Simulation summary

compound  case  functional  remark  Gibbs energy barrier at 25 °C (largest rise from the reactants or any minimum reached first) [kJ/mol]  log10 of the Eyring rate per bond in s⁻¹ (25 °C, 1 mol/L of etchant)
aqueous cleavage of the In-O bond of In(OH)2(H2O)-OZn(OH)(H2O)2 (a cluster model of an oxide of In, Ga, Zn or Sn, such as IGZO or ITO) by H3PO4  3 added explicit waters, c(etchant) = 1 mol/L, via initial addition of the new group to the metal  PBE0-D3(BJ)/SMD//B3LYP-D4  this method missed its lab check; the metal has fewer neighbors than in many solids, so may react far more easily than its film; the metal may hold too few waters; ωB97M-V's barriers on metals are below measured ones; forms with a further bridge, which can be much lower, were left out  24.3  8.5